Q: What does harmonic transition-state theory on RPBE//rev-vdW-DF2 give for CH2N(a) → HCN(a) + H(a) on the Mo(110) facet?
A: The log10 of the rate constant of the forward reaction in s⁻¹ at 200 °C is 9.3, the log10 of the rate constant of the forward reaction in s⁻¹ at 300 °C is 9.9, the log10 of the rate constant of the forward reaction in s⁻¹ at 400 °C is 10.4 and the log10 of the site-normalized backward rate constant in s⁻¹ at unit coverages, 300 °C is 3.7.

Task: estimate the RPBE//rev-vdW-DF2 result for the surface reaction SiI2CH2CHCH2(a) → CH2CHCH2(a) + SiI2(a) over Si-terminated IrSi(011) (axes b < a < c) (remark: not checked against measurements).
Answer: ΔE_r (each adsorbed species calculated separately) -0.38 eV